monoclinic Ti-Ta-Nb compound Ti₂Ta₂Nb₃ in #12 / r²SCAN / size of the Ta NMR quadrupolar coupling C_Q 841 MHz / highest nuclear quadrupole resonance frequency of tantalum 176 MHz